Computed values

Zn3MnSe4 (I-42m)
functional: r2SCAN
rms vibrational amplitude of zinc along a single axis at T = 0 K: 0.049 angstrom
rms vibrational amplitude of manganese along a single axis at T = 0 K: 0.050 angstrom
rms vibrational amplitude of selenium along a single axis at T = 0 K: 0.043 angstrom

AsO2 (Pnma, no. 62)
functional: r²SCAN+rVV10
rms vibrational amplitude of arsenic along a single axis at T = 0 K: 0.040 angstrom
rms vibrational amplitude of oxygen along a single axis at T = 0 K: 0.062 angstrom